Calculated properties

According to PBEsol + Landauer transport, Co at the Σ9 (221)[1-10] symmetric tilt boundary in face-centred cubic Cu (taking the place of copper atoms, 2.61 solute atoms per square nanometre) (remark: the same calculation in r2SCAN missed its lab check on pure metals' clean boundaries; the solute hardly binds there; the solute's site lies off the boundary plane; the functionals differ widely on the added resistance; what a magnetic solute adds depends strongly on the functional; may not be converged) has a spin-resolved specific resistance (spin up) of 0.579 fΩ m² and a spin-down specific resistance of 1.54 fΩ m².
According to r2SCAN meta-GGA, Hg on Si's site in beta-Si3N4 (space group P63/m) (net spin 1 μB at charge -3 and 0 μB at charge -4) (remark: it has rearranged away from the named sites; one charge is never the lowest (negative U); an unsure charge correction; such energies were too low in their lab check) has a vertical optical ionization energy, electron to the conduction band, initial charge state -4 of 1.76 eV and a vertical emission energy for recombination of a valence band hole with the defect in charge state -4 of 3.23 eV.
According to harmonic transition-state theory on RPBE//rev-vdW-DF2, (CH3)3CNH2* dissociation to CH3C(CH2)(CH3)NH2* + H* at the (111) surface of iridium has a lg(k_fwd/s⁻¹) at 200 °C of 4.2, a lg(k_fwd/s⁻¹) at 300 °C of 5.7, a lg(k_fwd/s⁻¹) at 400 °C of 6.7, a log10 of the reverse rate coefficient in s⁻¹ per surface site at 300 °C, for unit coverages of the reacting species of 5.8 and a log₁₀ of the surface reaction probability per collision from the gas phase at 300 °C of -8.8.
According to optB88-vdW//rev-vdW-DF2, the reaction CHCO* → CHC* + O* on Rh(211) (remark: the same calculation in rev-vdW-DF2 missed its lab check) has a forward barrier E_a,fwd, referenced to the adsorbed reactant of 1.44 eV.
At the r2SCAN on r2SCAN+rVV10 geometries level, reacted HCl (split into Cl (on Zr) and H (on O)) on surface-hydroxylated m-ZrO2(-111) (4.5 OH_br/nm²) (at a coverage of 0.75/nm²) (remark: other products may be lower) shows an adsorbate-induced VL shift vs. the surface before adsorption of 0.31 eV.
According to r2SCAN-D4//ωB97X-D3(BJ), the gas-phase dissociative ionization e⁻ + La(OMe) → La⁺ + OCH3 + 2 e⁻ (remark: not checked against measurements; an atom's spin-orbit lowering may be too small) has a thermochemical threshold at 0 K of 10.19 eV.
According to r2SCAN meta-GGA, In2O3 (Ia-3) with Zr on 6.25% of the In sites (1.9×10²¹ cm⁻³) (periodic array of neutral dopants, site beside 6 O, at the undoped r2SCAN lattice, site symmetry 2, no spin-orbit coupling) (remark: not checked against measurements; another form is close in energy, and other methods may prefer it) has an E_F − E_C (rigid-band approximation, undoped host at the same electron concentration) of 1.691 eV and a DOS(E_F) of the pristine host under equivalent rigid-band electron doping of 2.4e+21 per eV per cm³.
At the ωB97M-V/SMD//B3LYP-D4 level, the Br2-induced oxidation in water of the In–As linkage in an In(OH)2(H2O)–AsH2 cluster representing InAs (3 extra explicit H2O, [etchant] = 1 M, multistep oxidation pathway) (remark: this method missed its lab check; no saddle was found, so a constrained structure stands in for it; includes the metal's uptake of water; the metal may hold too few waters) shows an electronic energy of the first transition state relative to the separated reactants (As-Br forms and Br-Br breaks) of -64.7 kJ/mol and an electronic energy of the second transition state relative to the separated reactants (As-Br forms and In-As breaks) of -254.0 kJ/mol.